DFT results

formula  symmetry  method  result
FrTaB2O6  Pmn2_1, orthorhombic  r²SCAN  electron effective mass along b 0.54 m₀; conduction-band effective mass along c 0.91 m₀; me* along a 1.3 m₀
Ti3NbFe2  P4/mmm, tetragonal  r²SCAN  logarithmic derivative of the magnetic moment with respect to volume 8.99; bulk modulus B 121 GPa
ScMgFe4  F-43m, cubic  r²SCAN  Sc 3d electron count per atom (filled states) 2.1; band center ε_3d − EF of occupied Sc states -1.79 eV; Fe 3d electron count per atom (filled states) 6.8; band center ε_3d − EF of occupied Fe states -2.40 eV
CsF5  P6_3/mmc, hexagonal  r²SCAN  nearest-neighbour F–F distance 1.40 Å; closest Cs–F contact distance 2.86 Å